DFT results

Calculations on a 2D form of S2 Ta3 Te4 with PBE (remark: doubtful: it includes the strain energy of another functional's geometry) yield an E_form of -0.53 eV/atom.